crystal  system  theory  remark  result
O dangling bond (back-bonded to two Al atoms) with added H near the amorphous Al2O3/monolayer WSe2 interface  1.3 Å into the amorphous Al2O3 from interface 1  r2SCAN+rVV10  one site in one model; a lower structure may be missing; not checked against measurements  binding energy (positive if bound) relative to a free H atom (Fermi level at the VBM of monolayer WSe2) 3.86 eV; binding energy (positive if bound) relative to a free H atom (Fermi level at mid-gap of monolayer WSe2) 3.16 eV; binding energy (positive if bound) relative to a free H atom (Fermi level at the CBM of monolayer WSe2) 2.45 eV
an O vacancy with added H near the interface of Al2O3 on Ge(001)  0.4 Å into the amorphous Al2O3 from interface 1, the upper (001) face of Ge against Al2O3  HSE06  one site in one model; includes a wider rearrangement of the stack; the carrier is trapped on other atoms nearby; its rebonding leaves an atom further out short of a bond; not checked against measurements  binding energy (positive if bound) relative to a free H atom (charge -1 before and after) 3.41 eV
boron substituting for carbon with added hydrogen close to the interface of SiO2 with the (0001) and (000-1) faces of 4H-SiC  1.3 Å into the 4H-SiC from interface 1, the Si face, (0001), of 4H-SiC against SiO2  HISS  one site in one model; includes a wider rearrangement of the stack; its depth differs with its charge; not checked against measurements  binding energy (positive if bound) relative to a free H atom (charge +1 before and after) 4.38 eV
S on As's site with added H near the interface of Al2O3 on As-terminated In0.5Ga0.5As(001)  4.0 Å into the In0.5Ga0.5As from interface 1, the upper As-terminated (001) face of In0.5Ga0.5As against Al2O3  HSE06  one site in one model; not checked against measurements  binding energy (positive if bound) relative to a free H atom (charge +1 before and after) 1.08 eV; binding energy (positive if bound) relative to a free H atom (charge 0 before and after) 2.39 eV; binding energy (positive if bound) relative to a free H atom (Fermi level at mid-gap of In0.5Ga0.5As) 1.71 eV; binding energy (positive if bound) relative to a free H atom (Fermi level at the CBM of In0.5Ga0.5As) 1.96 eV
nitrogen dangling bond (two silicon neighbors) with added hydrogen close to the interface between Si3N4 and (001) silicon  0.6 Å into the Si from interface 1  HISS  one site in one model; a lower structure may be missing; the same calculation in HSE06 missed its lab check  binding energy (positive if bound) relative to a free H atom (charge 0 before and after) 4.30 eV; binding energy (positive if bound) relative to a free H atom (Fermi level at the VBM of Si) 4.30 eV; binding energy (positive if bound) relative to a free H atom (Fermi level at mid-gap of Si) 3.98 eV; binding energy (positive if bound) relative to a free H atom (Fermi level at the CBM of Si) 3.27 eV
zinc on the indium site with added hydrogen near the interface of a-HfO2 on a-In2O3  3.1 Å into the amorphous In2O3 from interface 1  r2SCAN  one site in one model; includes a wider rearrangement of the stack; its depth differs with its charge; not checked against measurements  binding energy (positive if bound) relative to a free H atom (charge 0 before and after) 5.18 eV; binding energy (positive if bound) relative to a free H atom (Fermi level at mid-gap of amorphous In2O3) 4.87 eV
interfacial N dangling bond backed by two Si and one Ga, with H added, in Si3N4 on the polar faces of Al0.25Ga0.75N  1.3 Å into the amorphous Si3N4 from interface 1, the metal face, (0001), of Al0.25Ga0.75N against Si3N4  HSE06  one site in one model; a lower structure may be missing; a form with H as a separate proton is probably lower; not checked against measurements  binding energy (positive if bound) relative to a free H atom (Fermi level at the VBM of Al0.25Ga0.75N) 3.27 eV
C replacing O, with added H, close to the interface of the a-SiO2/a-InGaZnO4 heterostructure, model no. 2  6.6 Å into the amorphous InGaZnO4 from interface 1  HISS  one site in one model; includes a wider rearrangement of the stack; an unsure charge correction; a nearby site is lower; a lower state of another sort isn't counted; its depth differs with its charge; not checked against measurements  binding energy (positive if bound) relative to a free H atom (charge +3 before and after) 0.67 eV
nitrogen on the oxygen site with added hydrogen near the interface of a-HfO2 on a-InGaZn4O7  0.5 Å into the amorphous InGaZn4O7 from interface 1  HSE06  one site in one model; the defect moves or rebonds away from this site; the passivant doesn't stay bonded at the defect; includes a wider rearrangement of the stack; its depth differs with its charge; not checked against measurements  binding energy (positive if bound) relative to a free H atom (charge +3 before and after) 3.28 eV
an S vacancy with added H near the interface of amorphous Al2O3 on monolayer MoS2  1.5 Å into the monolayer MoS2 from interface 1  HISS  one site in one model; the passivant doesn't stay bonded at the defect; its depth differs with its charge; not checked against measurements  binding energy (positive if bound) relative to a free H atom (charge +1 before and after) 3.75 eV; binding energy (positive if bound) relative to a free H atom (Fermi level at the VBM of monolayer MoS2) 3.75 eV
nitrogen on the oxygen site with added hydrogen near the interface of a-HfO2 on a-In3GaZn2O8  2.6 Å into the amorphous In3GaZn2O8 from interface 1  HISS  one site in one model; includes a wider rearrangement of the stack; the passivant doesn't stay bonded at the defect; not checked against measurements  binding energy (positive if bound) relative to a free H atom (charge +1 before and after) 3.56 eV
C on O's site with added H near the interface of amorphous Al2O3 on amorphous InGa3Zn2O8  1.0 Å into the amorphous InGa3Zn2O8 from interface 1  HISS  one site in one model; includes a wider rearrangement of the stack; the passivant doesn't stay bonded at the defect; its depth differs with its charge; not checked against measurements  binding energy (positive if bound) relative to a free H atom (charge +2 before and after) 2.94 eV
O dangling bond (backed by one Si) with added H near the interface of amorphous SiO2 on monolayer MoS2  0.5 Å into the amorphous SiO2 from interface 1  r2SCAN+rVV10  one site in one model; a lower structure may be missing; the same calculation in HSE06 missed its lab check  binding energy (positive if bound) relative to a free H atom (Fermi level at mid-gap of monolayer MoS2) 4.73 eV; binding energy (positive if bound) relative to a free H atom (Fermi level at the CBM of monolayer MoS2) 3.86 eV
gallium dangling bond back-bonded to three N atoms with an H atom added, near the interface of Si3N4 on the polar faces of GaN  0.6 Å into the GaN from interface 1, the Ga face, (0001), of GaN against Si3N4  r2SCAN  one site in one model; a lower structure may be missing; a form with H as a separate proton is probably lower; not checked against measurements  binding energy (positive if bound) relative to a free H atom (charge 0 before and after) 3.54 eV; binding energy (positive if bound) relative to a free H atom (Fermi level at the VBM of GaN) 1.57 eV